First-principles data

Calculations on a Zn atom (bonded to 4 O; 3.30 Å from the defect) at an O vacancy (charge 0; the missing O was bonded to 1 In and 2 Ga; nearest metals Ga at 1.3 Å, In at 1.9 Å, Ga at 2.0 Å, Zn at 3.3 Å and Ga at 3.4 Å) in amorphous indium gallium zinc oxide with an atomic ratio of In:Ga:Zn = 1:4:1 with LAK on r2SCAN geometries (remark: such values missed their lab check; a learned potential made the glass) yield a ⁶⁷Zn quadrupolar coupling constant C_Q of -25.8 MHz. Calculations on Bi diffusion via vacancies in MoP in P6̄m2 (substitutional on the P site, paired with V_P) with PBEsol on r2SCAN geometries (remark: not checked against measurements; activation energies built on it missed their lab check) yield an Em in the (001) plane of 2.56 eV, an upper bound on the migration barrier for three-dimensional diffusion of 3.91 eV and an energy of the highest solute–vacancy exchange transition state above the lowest-energy solute–vacancy pair of 2.56 eV. With transition-state theory on rev-vdW-DF2//r2SCAN+rVV10, we obtain for the reaction (O)2Ti(NMe2)2* + H2O → (O)2Ti(NMe2)(OH)* + HNMe2 (co-reactant's ligand exchange; following O-H* + Ti(NMe2)4 → O-Ti(NMe2)3* + HNMe2 and then O-H* + O-Ti(NMe2)3* → (O)2Ti(NMe2)2* + HNMe2; the grafted Ti is bonded to two O of the surface) on anatase TiO₂(001) with a terminal hydroxyl coverage of 4.7 OH/nm² (slab model with a 1.28 nm² lateral cell) (remark: r2SCAN+rVV10 missed its lab check on barriers; other bonds change too; the starting fragment isn't quite the equation's) a log10 k_ads→TS (k in s⁻¹) at 100 °C of 2.5, a log10 k_ads→TS (k in s⁻¹) at 200 °C of 4.6, a log10 k_ads→TS (k in s⁻¹) at 300 °C of 5.9 and a log10 k_ads→TS (k in s⁻¹) at 400 °C of 6.8. Calculations on an O atom (bonded to 2 In and 1 Ga; 2.78 Å from the defect) at an O vacancy (charge 0; the missing O was bonded to 2 In and 1 Ga; nearest metals In at 1.9 Å, In at 2.1 Å, Ga at 2.1 Å, In at 3.4 Å and In at 3.5 Å) in amorphous oxide of In and Ga in the atomic ratio 3:1 with r²SCAN (remark: such values missed their lab check; a learned potential made the glass; it may ionize in a larger cell) yield a C_Q(¹⁷O) of 5.85 MHz and an electric-field-gradient (EFG) asymmetry η of 0.23. Calculations on the etch step *GaF + HF(g) → *GaF-F + H (on 1 As) (HF splitting its H-F bond; once the site has reacted with 1 HF) on bare GaAs(110) (1.35 nm² cell) with rev-vdW-DF2//r2SCAN+rVV10 (remark: not checked against measurements; a higher saddle may lie on the way; other bonds change too; the product isn't quite the equation's; the saddle covers only a later part of the step; the saddle covers only part of the step) yield an energy barrier for the reverse reaction of 0.47 eV. With r2SCAN+rVV10, we obtain for the reaction O-H* + NbF5 → O-NbF4* + HF (first ligand exchange) on hydroxylated α-Al₂O₃(0001) surface bearing 15.3 bridging OH per nm² (simulation box cross-sectional area: 1.37 nm2) (remark: this method missed its lab check on barriers; other bonds change too) an E(TS) − E(adsorbed reactants) of 0.68 eV. Calculations on Zn interstitial in a-Ni₅₀Ta₅₀ (seeded in the largest open-volume sites and relaxed, site-averaged) with RPBE on r2SCAN geometries (remark: the same calculation in r2SCAN missed its lab check; a learned potential made the glass; single hops understate the barrier to diffusion) yield a single-hop diffusion barrier, easiest hop of 1.09 eV. Calculations on Ge on Ga's site next to N on O's site in β-Ga2O3 in C2/m (in its lowest form at each charge) with r²SCAN (remark: the supercell may bias an open shell's anisotropy; not checked against measurements) yield a minimum principal component of the elastic dipole tensor, charge state +1, Fermi level at the valence band maximum (positive for expansion) of -1.9 eV, a middle principal elastic dipole moment at charge +1, Fermi level at VBM (sign convention: positive expands the crystal) of 1.6 eV and a most positive principal value of the elastic dipole tensor for charge state +1, Fermi level pinned at the VBM (positive for an expansive defect) of 2.6 eV. With r2SCAN+rVV10, we obtain for a single Ta adatom on bare TaC(100) (remark: this method missed its lab check on barriers) a lowest hopping diffusion barrier of 0.335 eV. With binary-encounter-Bethe (BEB) theory on G0W0 levels//ωB97X-D3(BJ), we obtain for gaseous SnH3(SiMe3) (name: trihydrido(trimethylsilyl)tin) (remark: not checked against measurements) an incident electron energy at maximum ionization cross section of 63 eV. Calculations on a cluster of 3 iron atoms on a bare (101̄0)-oriented wurtzite ZnO substrate (without surface reaction) with r2SCAN+rVV10 (remark: this method missed its lab check; rests on an intact structure that is metastable against reacting with the surface) yield an energy of the heaped or upright form relative to the flat-lying form of 0.85 eV. Calculations on Si on Hf's site near the interface of monoclinic HfO2(001) on amorphous SiO2 (5.8 Å into the monoclinic HfO2 from interface 1, at a site bonded to 7 O, Fermi level at the VBM of monoclinic HfO2, against Si and hcp Hf) with r²SCAN (remark: one site in one model; its depth differs with its charge; not checked against measurements) yield a formation energy of the defect with charge q = +1 of 4.53 eV. With G0W0@ωB97X-D3(BJ)//ωB97X-D3(BJ), we obtain for gaseous nBuOH (name: 1-butanol) an electron binding energy of occupied level 1, numbered downward from the highest with degenerate levels taken together of 10.7 eV, an electron binding energy of occupied level 2, numbered downward from the highest with degenerate levels taken together of 11.8 eV, an electron binding energy of occupied level 3, numbered downward from the highest with degenerate levels taken together of 11.9 eV, an electron binding energy of occupied level 4, numbered downward from the highest with degenerate levels taken together of 12.2 eV, an electron binding energy of occupied level 5, numbered downward from the highest with degenerate levels taken together of 13.0 eV and an electron binding energy of occupied level 6, numbered downward from the highest with degenerate levels taken together of 13.5 eV. With HSE, we obtain for the (Ga_{Al} + Mg_{Al}) complex in wurtzite AlN in P6₃mc (charge 0, spin 1/2, about Cs symmetry, nucleus: N with 4 Al at 1.89 to 1.90 Å, 2.9 Å from the atom with the most spin, mean of 2 alike) a p-orbital spin population in the atom's PAW sphere of 0.040 electrons. Calculations on the Re_{Al} defect in zinc blende AlSb with DD-RSH-CAM yield a full width at half maximum of the emission band at 300 K for hole capture at charge -1 of 0.25 eV. Calculations on a ferroelectric Pca2_1 ZrO₂(001) film sandwiched between W(110) electrodes under short-circuit conditions (8 cation planes thick, bcc W strained to fit the film, abrupt single-domain model, polarization counted from cubic fluorite, with 1/2 N added for each outermost cation at its top interface, at the bottom electrode) with PBEsol with a finer k-mesh on r2SCAN+rVV10 geometries (remark: the same calculation in r2SCAN+rVV10 missed its lab check; includes any change in the interface's bonding) yield a change in electron barrier height on polarisation reversal (pointing away from the electrode minus towards it) of -0.34 eV.